DFT results

non-crystalline In–Ga–Zn oxide with [In]:[Ga]:[Zn] = 4:1:1, O atom (bonded to 4 In; 3.69 Å from the defect) at an O vacancy (charge +2; the missing O was bonded to 2 In and 1 Ga; nearest metals In at 2.0 Å, Ga at 2.1 Å, In at 2.7 Å, Zn at 3.1 Å and Ga at 3.1 Å) by HSE06 on r2SCAN geometries (remark: such values missed their lab check; a learned potential made the glass) => quadrupole coupling C_Q of ¹⁷O 3.21 MHz
a-In-Zn-O (cation ratio In:Zn = 2:1), O atom (neighbours Zn at 2.06 Å (which has 4 O), In at 2.14 Å (3 O), In at 2.18 Å (6 O), In at 2.22 Å (6 O); 2.82 Å from the defect) at an O vacancy holding one H (charge -1; as H on metal; the missing O was bonded to 3 In; nearest metals In at 1.8 Å, In at 2.1 Å, In at 2.7 Å, In at 3.5 Å and In at 3.6 Å) by r²SCAN (remark: such values missed their lab check; a learned potential made the glass; it may ionize in a larger cell; metals trap two of the electrons, and in HSE06 such forms are almost never as stable as charge +1; the sign means little, as η is near 1) => quadrupole coupling C_Q of ¹⁷O 1.20 MHz, field-gradient asymmetry η 0.95
a-In-Zn-O (cation ratio In:Zn = 1:2), O atom (neighbours Zn at 1.87 Å (which has 3 O), Zn at 1.99 Å (4 O), Zn at 2.00 Å (4 O), Zn at 2.03 Å (4 O); 2.8 Å from the defect) at an O vacancy (charge +2; the missing O was bonded to 1 In and 3 Zn; nearest metals Zn at 1.6 Å, Zn at 2.2 Å, Zn at 2.2 Å, In at 3.2 Å and In at 3.3 Å) by HSE06 on r2SCAN geometries (remark: such values missed their lab check; a learned potential made the glass; includes a lasting rearrangement of the glass) => quadrupole coupling C_Q of ¹⁷O 2.31 MHz, field-gradient asymmetry η 0.19
amorphous In2O3, O atom (bonded to 4 In at 2.09 to 2.37 Å), defect-free, quenched sample 7 by HSE06 on r2SCAN geometries (remark: such values missed their lab check; a learned potential made the glass) => quadrupole coupling C_Q of ¹⁷O -1.44 MHz
a-Ga-Zn-O (cation ratio Ga:Zn = 1:1), O atom (bonded to 2 Ga and 1 Zn; 3.57 Å from the defect) at interstitial H (charge -1; as a hydroxyl; nearest metals Zn at 2.2 Å, Zn at 2.3 Å, Ga at 2.4 Å, Ga at 2.5 Å and Zn at 2.6 Å) by HSE06 on r2SCAN geometries (remark: such values missed their lab check; a learned potential made the glass; metals trap two of the electrons; includes a lasting rearrangement of the glass) => quadrupole coupling C_Q of ¹⁷O 5.72 MHz
a-In-Ga-O (cation ratio In:Ga = 1:5), O atom (bonded to 3 Ga; 3.86 Å from the defect) at an O vacancy with one H 3.0 Å away (charge -1; as H on metal; the missing O was bonded to 3 Ga; the metals nearest to the vacant site are Ga at 1.4 Å, Ga at 1.7 Å, Ga at 2.2 Å, Ga at 3.5 Å and Ga at 3.5 Å) by HSE06 on r2SCAN geometries (remark: such values missed their lab check; a learned potential made the glass; metals trap two of the electrons, and in HSE06 such forms are almost never as stable as charge +1; includes a lasting rearrangement of the glass) => quadrupole coupling C_Q of ¹⁷O 5.26 MHz
a-Ga-Zn-O (cation ratio Ga:Zn = 2:1), O atom (bonded to 2 Ga and 1 Zn at 1.83 to 2.05 Å), quenched sample no. 8, free of defects by r²SCAN (remark: such values missed their lab check; a learned potential made the glass; the sign means little, as η is near 1) => quadrupole coupling C_Q of ¹⁷O 4.75 MHz, field-gradient asymmetry η 0.97
amorphous In-Ga oxide (In:Ga = 1:1), O atom (bonded to 1 In and 2 Ga; 3.46 Å from the defect) at an O vacancy (charge +2; the missing O was bonded to 1 In and 2 Ga; nearest metals Ga at 1.9 Å, Ga at 2.1 Å, In at 2.4 Å, In at 3.4 Å and In at 3.6 Å) by r²SCAN (remark: such values missed their lab check; a learned potential made the glass) => quadrupole coupling C_Q of ¹⁷O 4.58 MHz, field-gradient asymmetry η 0.37
amorphous In-Ga-Zn oxide (In:Ga:Zn = 1:2:1), O atom (bonded to 1 In and 2 Ga; 3.05 Å from the defect) at an O vacancy (charge +2; the missing O was bonded to 2 In, 1 Ga and 1 Zn; nearest metals Ga at 2.1 Å, In at 2.3 Å, Zn at 2.6 Å, In at 3.1 Å and Zn at 3.3 Å) by r²SCAN (remark: such values missed their lab check; a learned potential made the glass) => quadrupole coupling C_Q of ¹⁷O 5.67 MHz, field-gradient asymmetry η 0.35
non-crystalline In–Ga–Zn oxide with [In]:[Ga]:[Zn] = 1:3:2, O atom (bonded to 1 In, 1 Ga and 2 Zn; 3.44 Å from the defect) at an O vacancy (charge 0; the missing O was bonded to 1 In and 2 Zn; nearest metals Zn at 1.8 Å, In at 1.8 Å, Zn at 1.8 Å, In at 3.4 Å and In at 3.4 Å) by HSE06 on r2SCAN geometries (remark: such values missed their lab check; a learned potential made the glass) => quadrupole coupling C_Q of ¹⁷O 2.64 MHz
non-crystalline In–Ga–Zn oxide with [In]:[Ga]:[Zn] = 1:4:1, O atom (bonded to 3 Ga; 3.62 Å from the defect) at interstitial H (charge +1; as a hydroxyl; nearest metals Ga at 2.3 Å, Ga at 2.4 Å, Ga at 2.7 Å, Ga at 3.0 Å and Ga at 3.0 Å) by HSE06 on r2SCAN geometries (remark: such values missed their lab check; a learned potential made the glass) => quadrupole coupling C_Q of ¹⁷O 4.87 MHz
amorphous In-Ga-Zn oxide (In:Ga:Zn = 3:2:1), O atom (bonded to 2 In and 1 Ga; 2.79 Å from the defect) at an O vacancy holding one H (charge -1; as H on metal; the missing O was bonded to 2 In and 1 Ga; nearest metals Ga at 1.9 Å, In at 2.3 Å, In at 2.3 Å, In at 3.3 Å and In at 3.5 Å) by LAK on r2SCAN geometries (remark: such values missed their lab check; a learned potential made the glass; it may ionize in a larger cell; metals trap two of the electrons, and in HSE06 such forms are almost never as stable as charge +1) => quadrupole coupling C_Q of ¹⁷O 4.30 MHz
amorphous In-Ga-Zn oxide (In:Ga:Zn = 5:1:6), O atom (bonded to 2 In and 2 Zn; 3.01 Å from the defect) at interstitial H (charge -1; as a hydroxyl; nearest metals Zn at 2.2 Å, Zn at 2.4 Å, In at 2.5 Å, Zn at 2.7 Å and In at 2.7 Å) by r²SCAN (remark: such values missed their lab check; a learned potential made the glass; it may ionize in a larger cell; metals trap two of the electrons, and in HSE06 such forms are almost never as stable as charge +1; the sign means little, as η is near 1) => quadrupole coupling C_Q of ¹⁷O -1.41 MHz, field-gradient asymmetry η 0.93
non-crystalline In–Ga–Zn oxide with [In]:[Ga]:[Zn] = 3:1:1, O atom (bonded to 3 In and 1 Ga; 2.87 Å from the defect) at an O vacancy (charge +2; the missing O was bonded to 3 In; nearest metals In at 2.2 Å, In at 2.5 Å, In at 3.1 Å, Ga at 3.5 Å and In at 3.5 Å) by LAK on r2SCAN geometries (remark: such values missed their lab check; a learned potential made the glass) => quadrupole coupling C_Q of ¹⁷O -2.97 MHz
a-Ga-Zn-O (cation ratio Ga:Zn = 1:2), O atom (bonded to 1 Ga and 3 Zn; 3.14 Å from the defect) at an O vacancy holding one H (charge +1; as H on metal; the missing O was bonded to 1 Ga and 3 Zn; nearest metals Ga at 1.9 Å, Zn at 2.0 Å, Zn at 2.5 Å, Zn at 2.6 Å and Zn at 3.5 Å) by r²SCAN (remark: such values missed their lab check; a learned potential made the glass) => quadrupole coupling C_Q of ¹⁷O -3.40 MHz, field-gradient asymmetry η 0.45
a-In-Zn-O (cation ratio In:Zn = 1:5), O atom (bonded to 4 Zn; to 1 In and 3 Zn without the defect; 2.93 Å from the defect) at an O vacancy with one H 4.0 Å away (charge -1; as H on metal; the missing O was bonded to 4 Zn; the metals nearest to the vacant site are In at 1.9 Å, Zn at 2.0 Å, Zn at 2.0 Å, Zn at 2.0 Å and In at 3.2 Å) by HSE06 on r2SCAN geometries (remark: such values missed their lab check; a learned potential made the glass; it may ionize in a larger cell; metals trap two of the electrons, and in HSE06 such forms are almost never as stable as charge +1) => quadrupole coupling C_Q of ¹⁷O -1.70 MHz